Computed values

- RuClBr₂⁻(g) → RuBr₂(g) + Cl⁻(g): ωB97M-V//ωB97X-D3(BJ) (remark: not checked against measurements) dissociation energy D_0 2.71 eV